DFT results

PBE+D3(BJ) gives mercury substituting for lithium (2-fold site) in Li3As (space group P6/mmm, no. 191) (1 out of 24) a calculated gap between the highest occupied and lowest unoccupied levels of 0.000 eV.
PBE+D3(BJ) predicts that zirconium substituting for scandium in ScCl3 (space group R-3, no. 148) (12.5% Zr-doped) (remark: doubtful) has a calculated gap between the highest occupied and lowest unoccupied levels of 0.144 eV.
GGA-PBE predicts that a neutral gallium vacancy defect in ordered Ga0.5Al0.5P0.5Sb0.5 (space group R3m, no. 160) (28-atom host supercell) has a calculated gap between the highest occupied and lowest unoccupied levels of 0.000 eV.
DFT-LDA gives germanium substituting for indium (site 3 of 3) in ordered Ga0.4In0.6As (space group Cm, no. 8) (1 out of 9) a calculated gap between the highest occupied and lowest unoccupied levels of 0.000 eV.
PBEsol+D3 predicts that a neutral P interstitial in InGa3Al2P6 (space group P1) (24-atom cell) has a calculated gap between the highest occupied and lowest unoccupied levels of 0.000 eV.
GGA-PBE predicts that zirconium substituting for scandium (site 1 of 2) in YSc4GaN6 (space group P2/m, no. 10) (25% Zr-doped) has a calculated gap between the highest occupied and lowest unoccupied levels of 0.000 eV.
HSE gives a neutral molybdenum vacancy defect (next to 6 Se) in ordered W0.5Mo0.5S0.25Se1.75 (space group Pm, no. 6) (24-atom host supercell) a calculated gap between the highest occupied and lowest unoccupied levels of 0.076 eV.
GGA-PBE predicts that cadmium substituting for aluminum (4-fold site) in Al2NP (space group P3m1, no. 156) (25% Cd-doped) has a calculated gap between the highest occupied and lowest unoccupied levels of 0.000 eV.
DFT-LDA gives ordered MoS0.5Se0.75Te0.75 (space group P3m1, no. 156) a calculated gap between the highest occupied and lowest unoccupied levels of 0.041 eV.
revPBE+D3(BJ) predicts that indium substituting for cadmium (site 2 of 2) in CdZn2O3 (space group P3m1, no. 156) (1 out of 6) has a calculated gap between the highest occupied and lowest unoccupied levels of 0.000 eV.
r²SCANh gives bismuth at a substitutional site in S (space group P3121, no. 152) (1 out of 27) a calculated gap between the highest occupied and lowest unoccupied levels of 1.821 eV, a net spin magnetic moment per cell of 1 Bohr magnetons and a largest local magnetic moment (spin contribution) of 0.401 Bohr magnetons.
optB88-vdW gives a neutral gallium antisite on the tellurium site in ordered In0.75Ga0.25Te0.25Se0.75 (space group P3m1, no. 156) (32-atom host supercell) a calculated gap between the highest occupied and lowest unoccupied levels of 0.000 eV.
GGA-PBEsol predicts that nitrogen substituting for sulfur in ordered Cd0.5Hg0.5S0.5Te0.5 (space group R3m, no. 160) (1 out of 7) has a calculated gap between the highest occupied and lowest unoccupied levels of 0.000 eV.
DFT-LDA gives oxygen substituting for nitrogen (site 2 of 2) in Ga2NAs (space group P3m1, no. 156) (1 out of 8) a calculated gap between the highest occupied and lowest unoccupied levels of 0.000 eV.
HSE predicts that a neutral Ge vacancy in SnGeO4 (space group Pnc2) (24-atom cell) has a calculated gap between the highest occupied and lowest unoccupied levels of 1.911 eV, a net spin magnetic moment per cell of 4 Bohr magnetons and a largest local magnetic moment (spin contribution) of 0.719 Bohr magnetons.
HSE predicts that a neutral selenium antisite on the bismuth site in Bi2Te2Se (space group R-3m, no. 166) (35-atom host supercell) has a calculated gap between the highest occupied and lowest unoccupied levels of 0.118 eV and a largest local magnetic moment (spin contribution) of 0.113 Bohr magnetons.